Calculated properties

monoclinic In2Ag2SeS3 (C2, monoclinic), (001) in-plane biaxial strain of +1.5%, no out-of-plane cell relaxation by SevenNet-l3i5 (machine-learned potential) => minimum optical phonon frequency ω_min at the Γ point (imaginary modes negative) 36.75 1/cm
orthorhombic Ru5Si (Cmmm, orthorhombic) by r2SCAN => minimum optical phonon frequency ω_min at the Γ point (imaginary modes negative) 65.02 1/cm
orthorhombic GeSe, +1% uniaxial deformation along [010] by rVV10 => minimum optical phonon frequency ω_min at the Γ point (imaginary modes negative) 22.01 1/cm
Ti2Co (I4/mcm) by MACE-MPA-0 (machine-learned potential) => minimum optical phonon frequency ω_min at the Γ point (imaginary modes negative) 101.2 1/cm
rhombohedral InPd5 (R32, rhombohedral) by PET-OMat-S (machine-learned potential) => minimum optical phonon frequency ω_min at the Γ point (imaginary modes negative) 72.72 1/cm
cubic GaAgCsFrCl6 (F-43m, cubic) by PET-MAD-S 1.6 (machine-learned potential) => minimum optical phonon frequency ω_min at the Γ point (imaginary modes negative) 53.94 1/cm
rhombohedral BiYLu2O6 (R3, rhombohedral), same cell size and shape as Lu2BiSbO6 by PBEsol => minimum optical phonon frequency ω_min at the Γ point (imaginary modes negative) 73.76 1/cm, relative permittivity ε_r (electronic contribution, averaged over directions) 4.949, direction-averaged n(0) 2.225, Δn (n_e − n_o) -0.068
Ga7N2P4As (R3m) by PBEsol => minimum optical phonon frequency ω_min at the Γ point (imaginary modes negative) 41.65 1/cm
1:2 ordered perovskite Ta2CaBa3O9, [1-100], [11-20] shear strain component = +3% by PBEsol => minimum optical phonon frequency ω_min at the Γ point (imaginary modes negative) -45.55 1/cm, relative permittivity ε_r (electronic contribution, averaged over directions) 4.624, direction-averaged n(0) 2.150
Mg2CdO3 (Cmcm) by PBEsol => minimum optical phonon frequency ω_min at the Γ point (imaginary modes negative) 103.7 1/cm, average lattice thermal conductivity at 300 K 6.025 W/mK, average lattice thermal conductivity of the isotopically pure crystal at 300 K 6.076 W/mK
tetragonal Zn2GaZr (I4/mmm, tetragonal), same cell size and shape as ZrGaAl2 by PBEsol => minimum optical phonon frequency ω_min at the Γ point (imaginary modes negative) 16.21 1/cm
rhombohedral ZnSiAs2 (R3m, rhombohedral) by optB88-vdW => minimum optical phonon frequency ω_min at the Γ point (imaginary modes negative) 62.68 1/cm
tetragonal GaAu2Ti3 (P4/mmm, tetragonal) by PBEsol => minimum optical phonon frequency ω_min at the Γ point (imaginary modes negative) 66.08 1/cm, e-ph resistivity at 300 K (I ∥ ab) 19.37 μΩ-cm, e-ph resistivity at 300 K (I ∥ c) 50.27 μΩ-cm, dimensionless electron–phonon coupling λ_el-ph 0.492, electron mean free path at 300 K 3.988 nm
hexagonal NbWS4 (P-6m2, hexagonal) by GFN1-xTB (tight binding) => minimum optical phonon frequency ω_min at the Γ point (imaginary modes negative) 14.79 1/cm
Cl3F (Cmc21), at 4 GPa by r2SCAN+D3(BJ) => minimum optical phonon frequency ω_min at the Γ point (imaginary modes negative) -31.21 1/cm
Hf2Pb (Cmcm) by r2SCAN => minimum optical phonon frequency ω_min at the Γ point (imaginary modes negative) 69.70 1/cm
rhombohedral Sn2Ge3S2Se3 (R3m, rhombohedral), P = 0.5 GPa by PET-OMat-S (machine-learned potential) => minimum optical phonon frequency ω_min at the Γ point (imaginary modes negative) 35.29 1/cm
tetragonal Mo2HfN (P4/nmm, tetragonal) by r2SCAN => minimum optical phonon frequency ω_min at the Γ point (imaginary modes negative) 86.97 1/cm
rhombohedral PdSrH2 (R-3m, rhombohedral), same cell size and shape as BaPdH2 by BEEF-vdW => minimum optical phonon frequency ω_min at the Γ point (imaginary modes negative) 63.73 1/cm
trigonal ZnPbMgSe3 (P3m1, trigonal) by PBEsol => minimum optical phonon frequency ω_min at the Γ point (imaginary modes negative) 11.82 1/cm, relative permittivity ε_r (electronic contribution, averaged over directions) 7.286, direction-averaged n(0) 2.699
orthorhombic ordered Sn0.5Ge0.4Si0.1 (Imm2, orthorhombic) by PET-MAD-S 1.6 (machine-learned potential) => minimum optical phonon frequency ω_min at the Γ point (imaginary modes negative) 37.15 1/cm
PtAu2 (C2/m), +1.2% uniaxial strain along [100] by EAM (force field) => minimum optical phonon frequency ω_min at the Γ point (imaginary modes negative) 67.32 1/cm
cubic VLaBa2O6 (Fm-3m, cubic) by PBEsol => minimum optical phonon frequency ω_min at the Γ point (imaginary modes negative) -112.8 1/cm
rhombohedral RhRbTe2 (R-3m, rhombohedral) by r2SCAN => minimum optical phonon frequency ω_min at the Γ point (imaginary modes negative) 63.34 1/cm